DFT results

RPBE ΔSCF on r2SCAN+rVV10 geometries run on clean Mo(110), surface Mo atom (bonded to 10 Mo, and to Si and C of the adsorbate; 0.1 Å above the adsorbate-free surface's top heavy atom) beside the adsorbed product of the step SiMe3* → SiMe2* + Me* (earlier: SiMe3(NMe2) dissociates at its bond to NMe2), coverage 0.89 per nm² (remark: its lab check passed, but had no case like this; the product may have lower forms) finished: BE(Mo 3d5/2) relative to the Fermi edge with single-line experimental calibration = 227.74 eV, ΔBE(Mo 3d5/2) vs. the substrate peak = -0.16 eV